Calculated properties

Crystal, System, Method, Remark, Result
amorphous-phase Ga2O3, "Ga atom (bonded to 4 O; to 5 O without the defect; 2.28 Å from the defect) at an O vacancy holding two H (charge +2; as one H on metal and a hydroxyl; the missing O was bonded to 3 Ga; nearest metals Ga at 1.8 Å, Ga at 1.9 Å, Ga at 2.3 Å, Ga at 3.0 Å and Ga at 3.7 Å)", r²SCAN, such values missed their lab check; a learned potential made the glass, ⁷¹Ga quadrupole coupling constant (C_Q) 9.9 MHz; asymmetry parameter η of the electric field gradient tensor 0.86
amorphous In-Ga-O with In:Ga = 2:1, "Ga atom (bonded to 5 O; 3.74 Å from the defect) at an O vacancy (charge 0; the missing O was bonded to 2 In and 2 Ga; nearest metals In at 1.8 Å, Ga at 1.8 Å, In at 2.1 Å, Ga at 2.3 Å and Ga at 3.7 Å)", HSE06 on r2SCAN geometries, such values missed their lab check; a learned potential made the glass, ⁷¹Ga quadrupole coupling constant (C_Q) 16.1 MHz
amorphous indium gallium zinc oxide with an atomic ratio of In:Ga:Zn = 1:4:1, "Ga atom (bonded to 5 O; 3.98 Å from the defect) at an O vacancy holding one H (charge -1; as H on metal; the missing O was bonded to 2 Ga and 1 Zn; nearest metals Ga at 1.5 Å, Ga at 1.5 Å, Zn at 2.1 Å, Zn at 3.5 Å and Zn at 3.6 Å)", LAK on r2SCAN geometries, "such values missed their lab check; a learned potential made the glass; metals trap two of the electrons, and in HSE06 such forms are almost never as stable as charge +1", ⁷¹Ga quadrupole coupling constant (C_Q) -22.9 MHz
amorphous In-Ga oxide (In:Ga = 1:5), "Ga atom (neighbours O at 1.84, 1.92 and 2.02 Å; H at 1.58 Å; nearest metal Ga at 2.89 Å; 1.58 Å from the defect) at an O vacancy holding one H (charge -1; as H on metal; the missing O was bonded to 3 Ga; nearest metals Ga at 2.0 Å, Ga at 2.2 Å, Ga at 2.2 Å, Ga at 3.4 Å and In at 3.5 Å)", r²SCAN, "such values missed their lab check; a learned potential made the glass; it may ionize in a larger cell; metals trap two of the electrons, and in HSE06 such forms are almost never as stable as charge +1", ⁷¹Ga quadrupole coupling constant (C_Q) 25.2 MHz; asymmetry parameter η of the electric field gradient tensor 0.42
amorphous Ga-Zn-O with Ga:Zn = 5:1, "Ga atom (bonded to 5 O at 1.91 to 2.06 Å), defect-free, melt-quenched sample 4", r2SCAN with semicore states, such values missed their lab check; a learned potential made the glass, ⁷¹Ga quadrupole coupling constant (C_Q) -6.2 MHz
amorphous indium gallium zinc oxide with an atomic ratio of In:Ga:Zn = 1:3:6, "Ga atom (bonded to 4 O; 2.70 Å from the defect) at an O vacancy holding one H (charge +1; as H on metal; the missing O was bonded to 1 Ga and 3 Zn; nearest metals Zn at 1.7 Å, Zn at 2.1 Å, Ga at 2.7 Å, Zn at 2.7 Å and Ga at 3.5 Å)", LAK on r2SCAN geometries, such values missed their lab check; a learned potential made the glass, ⁷¹Ga quadrupole coupling constant (C_Q) 31.1 MHz
amorphous Ga-Zn-O with Ga:Zn = 1:2, "Ga atom (bonded to 5 O at 1.84 to 2.12 Å), defect-free, melt-quenched sample 4", LAK on r2SCAN geometries, such values missed their lab check; a learned potential made the glass, ⁷¹Ga quadrupole coupling constant (C_Q) -11.3 MHz
amorphous In-Ga-Zn oxide (In:Ga:Zn = 5:1:6), "Ga atom (bonded to 5 O; 3.58 Å from the defect) at an O vacancy with one H 2.5 Å away (charge -1; as H on metal; the missing O was bonded to 3 In; the metals nearest to the vacant site are In at 1.9 Å, In at 2.2 Å, In at 2.4 Å, In at 2.5 Å and Ga at 3.6 Å)", HSE06 on r2SCAN geometries, "such values missed their lab check; a learned potential made the glass; it may ionize in a larger cell; metals trap two of the electrons, and in HSE06 such forms are almost never as stable as charge +1; includes a lasting rearrangement of the glass", ⁷¹Ga quadrupole coupling constant (C_Q) -26.3 MHz